Calculated properties

Formula & Symmetry & Functional & Computed band gap E$_{g}$ [eV] \\
\hline
CdHg$_{5}$S$_{8}$Zn$_{2}$ & No. 111 & r²SCAN & 0.6 \\
CdMg$_{3}$O$_{4}$ & No. 139 & HSE06 & 2.8 \\
Ga$_{3}$InSe$_{5}$ & No. 5 & r²SCAN+rVV10 & 1.7 \\
AsGa$_{2}$LiS$_{2}$ & No. 119 & G0W0 with spin-orbit coupling & 2.4 \\